Calculated properties

compound & symmetry & functional & result \\
\hline
Fe3Pt & Fm-3m & DFT (r2SCAN) & elastic constant (C11) 262 GPa; elastic constant (C12) 167 GPa; elastic constant (C44) 109 GPa \\
BaSrGeS4 & P21/m & r2SCAN+rVV10 & elastic constant (C11) 66.1 GPa; elastic constant (C12) 18.7 GPa; elastic constant (C13) 29.3 GPa; elastic constant (C22) 70.2 GPa; elastic constant (C23) 18.0 GPa; elastic constant (C33) 80.6 GPa \\
CaNbSi$_2$O$_7$ & C2 & DFT (r2SCAN) & elastic constant (C11) 296 GPa; elastic constant (C12) 104 GPa; elastic constant (C13) 116 GPa; elastic constant (C22) 205 GPa; elastic constant (C23) 134 GPa; elastic constant (C33) 195 GPa \\
MgCdTe$_2$ & Pmc2$_1$ & r2SCAN+rVV10 & elastic constant (C44) 10.8 GPa; elastic constant (C55) 10.9 GPa; elastic constant (C66) 12.4 GPa \\
Zn2SnSiAs4 & I-42m & DFT (r2SCAN) & elastic constant (C11) 107 GPa; elastic constant (C12) 51.2 GPa; elastic constant (C13) 51.0 GPa; elastic constant (C33) 107 GPa; elastic constant (C44) 53.4 GPa; elastic constant (C66) 55.0 GPa \\
La$_4$Co$_3$MnO$_{12}$ & P$\bar{1}$ & r2SCAN+U & elastic constant (C11) 285 GPa; elastic constant (C12) 120 GPa; elastic constant (C13) 133 GPa; elastic constant (C22) 241 GPa; elastic constant (C23) 94.1 GPa; elastic constant (C33) 257 GPa \\
Y$_2$Au$_6$Si$_3$ & P$\bar{6}$2m & DFT (r2SCAN) & elastic constant (C11) 173 GPa; elastic constant (C12) 112 GPa; elastic constant (C13) 75.9 GPa; elastic constant (C33) 156 GPa; elastic constant (C44) 20.2 GPa \\
LaPdAgSi2 & I-4m2 & DFT (r2SCAN) & elastic constant (C11) 182 GPa; elastic constant (C12) 62.7 GPa; elastic constant (C13) 91.1 GPa; elastic constant (C33) 177 GPa; elastic constant (C44) 72.0 GPa; elastic constant (C66) 53.6 GPa \\
Sc$_5$Rh$_6$In & Cmmm & DFT (r2SCAN) & elastic constant (C11) 246 GPa; elastic constant (C12) 112 GPa; elastic constant (C13) 110 GPa; elastic constant (C22) 247 GPa; elastic constant (C23) 108 GPa; elastic constant (C33) 242 GPa \\
C$_5$H$_8$N$_2$O & P$\bar{1}$ & r2SCAN+rVV10 & elastic constant (C11) 25.5 GPa; elastic constant (C12) 6.2 GPa; elastic constant (C13) 9.4 GPa; elastic constant (C22) 24.7 GPa; elastic constant (C23) 12.4 GPa; elastic constant (C33) 34.2 GPa \\
TaVC & P3m1 & DFT (r2SCAN) & elastic constant (C11) 470 GPa; elastic constant (C12) 154 GPa; elastic constant (C13) 130 GPa; elastic constant (C33) 480 GPa; elastic constant (C44) 96.5 GPa; elastic constant (C14) -43.0 GPa \\
La3As2Se & Immm & r2SCAN+rVV10 & elastic constant (C11) 129 GPa; elastic constant (C12) 22.6 GPa; elastic constant (C13) 69.8 GPa; elastic constant (C22) 178 GPa; elastic constant (C23) 22.5 GPa; elastic constant (C33) 127 GPa \\
BiCO$_3$ & R$\bar{3}$m & r2SCAN+rVV10 & elastic constant (C11) 201 GPa; elastic constant (C12) 103 GPa; elastic constant (C13) 9.7 GPa; elastic constant (C33) 55.9 GPa; elastic constant (C44) 8.6 GPa; elastic constant (C14) -4.1 GPa \\
CeNiAl & P$\bar{6}$2m & DFT (r2SCAN) & elastic constant (C11) 141 GPa; elastic constant (C12) 46.0 GPa; elastic constant (C13) 93.5 GPa; elastic constant (C33) 163 GPa; elastic constant (C44) 54.2 GPa \\
Bi$_4$SeS$_5$ & C2/m & r2SCAN+rVV10 & elastic constant (C11) 83.5 GPa; elastic constant (C12) 17.8 GPa; elastic constant (C13) 17.8 GPa; elastic constant (C22) 93.7 GPa; elastic constant (C23) 32.2 GPa; elastic constant (C33) 45.8 GPa \\
HfZr$_2$Sb$_3$ & Cmcm & DFT (r2SCAN) & elastic constant (C11) 121 GPa; elastic constant (C12) 57.9 GPa; elastic constant (C13) 86.7 GPa; elastic constant (C22) 211 GPa; elastic constant (C23) 37.7 GPa; elastic constant (C33) 209 GPa \\
RbFeP2O7 & P21/c & r2SCAN+U & elastic constant (C46) 0.4 GPa \\
SrSF & Cmce & DFT (r2SCAN) & elastic constant (C11) 92.9 GPa; elastic constant (C12) 39.4 GPa; elastic constant (C13) 39.3 GPa; elastic constant (C22) 98.8 GPa; elastic constant (C23) 50.4 GPa; elastic constant (C33) 99.4 GPa \\
HfTa2Fe3 & P4/mmm & DFT (r2SCAN) & elastic constant (C11) 322 GPa; elastic constant (C12) 122 GPa; elastic constant (C13) 127 GPa; elastic constant (C33) 291 GPa; elastic constant (C44) 64.3 GPa; elastic constant (C66) 62.1 GPa \\
Y$_2$CuAu & Amm2 & DFT (r2SCAN) & elastic constant (C11) 116 GPa; elastic constant (C12) 59.4 GPa; elastic constant (C13) 71.3 GPa; elastic constant (C22) 95.6 GPa; elastic constant (C23) 70.3 GPa; elastic constant (C33) 113 GPa \\
Sc$_6$Ga$_2$O & Fm$\bar{3}$m & DFT (r2SCAN) & elastic constant (C11) 124 GPa; elastic constant (C12) 67.3 GPa; elastic constant (C44) 56.9 GPa \\
Ti$_3$VC$_3$ & Cmcm & DFT (r2SCAN) & elastic constant (C44) 141 GPa; elastic constant (C55) 106 GPa; elastic constant (C66) 165 GPa \\
YFeAl$_4$ & Pmma & DFT (r2SCAN) & elastic constant (C11) 152 GPa; elastic constant (C12) 67.4 GPa; elastic constant (C13) 46.0 GPa; elastic constant (C22) 163 GPa; elastic constant (C23) 57.9 GPa; elastic constant (C33) 178 GPa \\
Y$_3$BiO$_3$ & C2/m & DFT (r2SCAN) & elastic constant (C44) 45.5 GPa; elastic constant (C55) 48.7 GPa; elastic constant (C66) 51.2 GPa; elastic constant (C15) 8.8 GPa; elastic constant (C25) 5.0 GPa; elastic constant (C35) -10.5 GPa \\
MnSc$_3$O$_7$ & P2$_1$ & r2SCAN+U & elastic constant (C46) -3.3 GPa \\
Ba$_8$Ge$_2$P & C2/m & DFT (r2SCAN) & elastic constant (C44) 12.7 GPa; elastic constant (C55) 10.7 GPa; elastic constant (C66) 14.2 GPa; elastic constant (C15) 0.7 GPa; elastic constant (C25) -1.0 GPa; elastic constant (C35) -2.5 GPa \\
Sc2MnC2 & C2/m & DFT (r2SCAN) & elastic constant (C44) 64.2 GPa; elastic constant (C55) 88.5 GPa; elastic constant (C66) 77.1 GPa; elastic constant (C15) 17.4 GPa; elastic constant (C25) -5.6 GPa; elastic constant (C35) 15.7 GPa \\
CsP7 & Pbcm & r2SCAN+rVV10 & elastic constant (C44) 12.7 GPa; elastic constant (C55) 9.1 GPa; elastic constant (C66) 4.4 GPa \\
CaLaCu$_4$ & Immm & DFT (r2SCAN) & elastic constant (C11) 104 GPa; elastic constant (C12) 73.3 GPa; elastic constant (C13) 47.7 GPa; elastic constant (C22) 106 GPa; elastic constant (C23) 44.7 GPa; elastic constant (C33) 72.1 GPa \\
HfNbSnB & P-3m1 & DFT (r2SCAN) & elastic constant (C11) 213 GPa; elastic constant (C12) 52.1 GPa; elastic constant (C13) 109 GPa; elastic constant (C33) 240 GPa; elastic constant (C44) 99.2 GPa; elastic constant (C14) 1.1 GPa \\
Hf$_6$PtSe$_2$ & P$\bar{6}$2m & DFT (r2SCAN) & elastic constant (C11) 216 GPa; elastic constant (C12) 93.9 GPa; elastic constant (C13) 110 GPa; elastic constant (C33) 206 GPa; elastic constant (C44) 71.8 GPa \\
ZnTeO$_4$ & Pnc2 & DFT (r2SCAN) & elastic constant (C11) 273 GPa; elastic constant (C12) 105 GPa; elastic constant (C13) 83.9 GPa; elastic constant (C22) 249 GPa; elastic constant (C23) 138 GPa; elastic constant (C33) 291 GPa \\